First-principles data

Compound & Space group & Case & Functional & Remark & Result \\
\hline
GeGaSbSe & - & sheet & HSE & doubtful & ionization energy 5.39 eV \\
Rb5Cl4I & I4/mmm & - & GGA-PBEsol & - & hole effective mass (harmonic mean over directions) 0.987 mₑ; isotropic shear modulus μ (Hill approximation) 7.33 GPa; E_VRH 18.82 GPa; C11 23.67 GPa; C12 14.98 GPa \\